[r²SCAN] La3Au2N (space group Cmcm): La 5d orbital occupancy per atom = 1.9, normalized first moment of the occupied La 5d projected density of states about E_F = -2.48 eV, La 4f orbital occupancy per atom = 0.2, normalized first moment of the occupied La 4f projected density of states about E_F = -2.50 eV, Au 5d orbital occupancy per atom = 9.6, normalized first moment of the occupied Au 5d projected density of states about E_F = -4.87 eV
[r²SCAN] PdNi3Co (space group P21/m): Co 3d orbital occupancy per atom = 7.7, normalized first moment of the occupied Co 3d projected density of states about E_F = -3.02 eV, Ni 3d orbital occupancy per atom = 8.8, normalized first moment of the occupied Ni 3d projected density of states about E_F = -2.29 eV, Pd 4d orbital occupancy per atom = 9.3, normalized first moment of the occupied Pd 4d projected density of states about E_F = -3.41 eV
[r²SCAN] BiGaPt2Ti2 (space group I-42d): Ga 4p orbital occupancy per atom = 2.6, gallium 4p band centre (filled states only, valence band top at zero) = -2.50 eV, Bi 6s orbital occupancy per atom = 1.7, bismuth 6s band centre (filled states only, valence band top at zero) = -11.64 eV, Bi 6p orbital occupancy per atom = 3.6, bismuth 6p band centre (filled states only, valence band top at zero) = -3.51 eV
[r²SCAN] Cu3RhCa2Ge4 (space group P-4m2): Rh 4d orbital occupancy per atom = 8.5, normalized first moment of the occupied Rh 4d projected density of states about E_F = -2.83 eV, Cu 3d orbital occupancy per atom = 9.7, normalized first moment of the occupied Cu 3d projected density of states about E_F = -3.61 eV, Ge 4s orbital occupancy per atom = 1.6, normalized first moment of the occupied Ge 4s projected density of states about E_F = -8.83 eV
[r2SCAN+U] MnSrLi2Cl6 (space group R3): Mn 3d orbital occupancy per atom = 5.2, manganese 3d band centre (filled states only, valence band top at zero) = -2.52 eV, Cl 3p orbital occupancy per atom = 5.7, chlorine 3p band centre (filled states only, valence band top at zero) = -1.87 eV
[r²SCAN] Ag3Y4 (space group I4/mmm): Y 4d orbital occupancy per atom = 2.1, normalized first moment of the occupied Y 4d projected density of states about E_F = -1.35 eV, Ag 4d orbital occupancy per atom = 9.8, normalized first moment of the occupied Ag 4d projected density of states about E_F = -5.13 eV
[r²SCAN] Al4Au7Y3 (space group C2/m): Y 4d orbital occupancy per atom = 2.1, normalized first moment of the occupied Y 4d projected density of states about E_F = -2.74 eV, Au 5d orbital occupancy per atom = 9.6, normalized first moment of the occupied Au 5d projected density of states about E_F = -5.29 eV, Al 3p orbital occupancy per atom = 2.5, normalized first moment of the occupied Al 3p projected density of states about E_F = -3.35 eV
[r²SCAN] NbK2O3F (space group I4mm): K 3p orbital occupancy per atom = 6.0, potassium 3p band centre (filled states only, valence band top at zero) = -11.93 eV, Nb 4d orbital occupancy per atom = 2.5, niobium 4d band centre (filled states only, valence band top at zero) = -3.65 eV, O 2p orbital occupancy per atom = 4.9, oxygen 2p band centre (filled states only, valence band top at zero) = -2.22 eV
[r²SCAN] PtRhWV (space group Pmmm): Pt 5d orbital occupancy per atom = 8.7, normalized first moment of the occupied Pt 5d projected density of states about E_F = -4.56 eV
[r2SCAN+U] ZnCr3S6O24 (space group R3): Zn 3d orbital occupancy per atom = 10, normalized first moment of the occupied Zn 3d projected density of states about E_F = -3.83 eV, Cr 3d orbital occupancy per atom = 4.0, normalized first moment of the occupied Cr 3d projected density of states about E_F = -2.71 eV, S 3p orbital occupancy per atom = 1.2, normalized first moment of the occupied S 3p projected density of states about E_F = -6.75 eV
[r2SCAN+U] quadruple perovskite Fe4Cu3CaO12 (space group Im-3): Cu 3d orbital occupancy per atom = 9.1, normalized first moment of the occupied Cu 3d projected density of states about E_F = -4.27 eV, Fe 3d orbital occupancy per atom = 5.6, normalized first moment of the occupied Fe 3d projected density of states about E_F = -5.97 eV, O 2p orbital occupancy per atom = 5.1, normalized first moment of the occupied O 2p projected density of states about E_F = -3.24 eV
[r²SCAN] Sn3YBa4O12 (space group Im-3m): Sn 5p orbital occupancy per atom = 0.9, normalized first moment of the occupied Sn 5p projected density of states about E_F = -3.41 eV, O 2p orbital occupancy per atom = 5.1, normalized first moment of the occupied O 2p projected density of states about E_F = -1.49 eV
[r²SCAN] IrFeNpU (space group F-43m): U 6d orbital occupancy per atom = 3.1, normalized first moment of the occupied U 6d projected density of states about E_F = -3.10 eV, U 5f orbital occupancy per atom = 3.0, normalized first moment of the occupied U 5f projected density of states about E_F = -1.44 eV, Np 6d orbital occupancy per atom = 2.9, normalized first moment of the occupied Np 6d projected density of states about E_F = -2.82 eV
[r²SCAN] ZrYGe (space group P4/nmm): Ge 4p orbital occupancy per atom = 3.3, normalized first moment of the occupied Ge 4p projected density of states about E_F = -2.30 eV
[r2SCAN+rVV10] Pd3ScBa2Sb4 (space group P-4m2): Sb 5s orbital occupancy per atom = 1.7, normalized first moment of the occupied Sb 5s projected density of states about E_F = -9.43 eV, Sb 5p orbital occupancy per atom = 3.9, normalized first moment of the occupied Sb 5p projected density of states about E_F = -2.83 eV
[r²SCAN] InTiHf4 (space group C2/m): Hf 5d orbital occupancy per atom = 3.1, normalized first moment of the occupied Hf 5d projected density of states about E_F = -1.50 eV, Ti 3d orbital occupancy per atom = 2.7, normalized first moment of the occupied Ti 3d projected density of states about E_F = -1.19 eV, In 5s orbital occupancy per atom = 1.1, normalized first moment of the occupied In 5s projected density of states about E_F = -6.51 eV
[r²SCAN] Sn2Zn3Rh2 (space group P63/mmc): Rh 4d orbital occupancy per atom = 8.7, normalized first moment of the occupied Rh 4d projected density of states about E_F = -2.51 eV, Zn 3d orbital occupancy per atom = 10, normalized first moment of the occupied Zn 3d projected density of states about E_F = -7.44 eV, Sn 5s orbital occupancy per atom = 1.5, normalized first moment of the occupied Sn 5s projected density of states about E_F = -7.63 eV
[r2SCAN+U] Na2MoF5 (space group C2/c): Mo 4d orbital occupancy per atom = 3.8, molybdenum 4d band centre (filled states only, valence band top at zero) = -2.58 eV, F 2p orbital occupancy per atom = 5.7, fluorine 2p band centre (filled states only, valence band top at zero) = -4.27 eV
[r2SCAN+rVV10] Rb4AuOBr (space group I4mm): Br 4p orbital occupancy per atom = 5.7, bromine 4p band centre (filled states only, valence band top at zero) = -4.07 eV
[r²SCAN] MoSc2B6 (space group P6/mmm): Sc 3d orbital occupancy per atom = 1.9, normalized first moment of the occupied Sc 3d projected density of states about E_F = -3.52 eV, Mo 4d orbital occupancy per atom = 5.0, normalized first moment of the occupied Mo 4d projected density of states about E_F = -3.72 eV, B 2p orbital occupancy per atom = 2.5, normalized first moment of the occupied B 2p projected density of states about E_F = -4.95 eV
[r2SCAN+rVV10] PaKBr5 (space group C2/c): K 3p orbital occupancy per atom = 6.0, potassium 3p band centre (filled states only, valence band top at zero) = -14.15 eV, Pa 6d orbital occupancy per atom = 2.2, Pa 5f orbital occupancy per atom = 1.9, protactinium 5f band centre (filled states only, valence band top at zero) = -1.24 eV, Br 4p orbital occupancy per atom = 5.3
[r²SCAN] Al4InZn3Ba2 (space group P-4m2): Ba 5p orbital occupancy per atom = 6.0, normalized first moment of the occupied Ba 5p projected density of states about E_F = -13.30 eV, Zn 3d orbital occupancy per atom = 10, normalized first moment of the occupied Zn 3d projected density of states about E_F = -7.29 eV, In 5s orbital occupancy per atom = 1.1, normalized first moment of the occupied In 5s projected density of states about E_F = -6.01 eV
[r²SCAN] Rh5Hf2As (space group Pbam): Hf 5d orbital occupancy per atom = 2.8, normalized first moment of the occupied Hf 5d projected density of states about E_F = -3.55 eV, Rh 4d orbital occupancy per atom = 8.3, normalized first moment of the occupied Rh 4d projected density of states about E_F = -2.96 eV, As 4s orbital occupancy per atom = 1.5, normalized first moment of the occupied As 4s projected density of states about E_F = -12.79 eV
[r²SCAN] AlGaLa (space group C2/m): La 5d orbital occupancy per atom = 2.2, normalized first moment of the occupied La 5d projected density of states about E_F = -2.01 eV, La 4f orbital occupancy per atom = 0.1, normalized first moment of the occupied La 4f projected density of states about E_F = -1.44 eV, Ga 4s orbital occupancy per atom = 1.1, normalized first moment of the occupied Ga 4s projected density of states about E_F = -6.43 eV